According to r2SCAN+SOC, Fr3Cu2AgSb2 in C2/m (remark: doubtful: the cell and its end members may not have kept one structure) has an energy relative to the composition-weighted average of Fr<sub>3</sub>Ag<sub>3</sub>Sb<sub>2</sub> and Fr<sub>3</sub>Cu<sub>3</sub>Sb<sub>2</sub> in their R-3m forms of -0.963 meV atom⁻¹.